RPBE//r²SCAN+rVV10 run on α-cristobalite SiO2(101) with single silanols (one OH per surface Si) at 4.9 per nm², reaction O-Mn(iPr-amd)* + NH3 → O-Mn(NH2)* + HiPr-amd (co-reactant's ligand exchange; following O-H* + Mn(iPr-amd)2 → O-Mn(iPr-amd)* + HiPr-amd; the grafted Mn is bonded to one O and one OH of the surface; iPr-amd = N,N'-diisopropylacetamidinato), 1.63 nm² surface cell (remark: not checked against measurements) finished: adsorption energy before reaction (negative if bound) = -0.54 eV, reaction energy (from the separated reactants to the separated products, at the best site found) = 0.15 eV, reaction energy (from the separated reactants to the adsorbed products, before desorption) = 0.34 eV